* ZnPdF6 in R-3: r2SCAN density 4.91 g/cm³, energy above competing phases -79 meV/atom, cohesive energy 3.26 eV/atom; vs experiment: density = 4.9 g/cm³ (LiSbF6 type, X-ray)
* CsAlTiO4 in F-43m: r2SCAN highest zone-centre line's slope with pressure 13.90 cm⁻¹ per GPa, highest zone-centre line's Grüneisen parameter 1.42, highest Raman-active line's slope with pressure 13.90 cm⁻¹ per GPa, least Grüneisen parameter of a zone-centre line above 50 cm⁻¹ -0.72, bulk modulus under hydrostatic pressure 99 GPa, highest vibration at Γ, without the longitudinal shift 973 cm⁻¹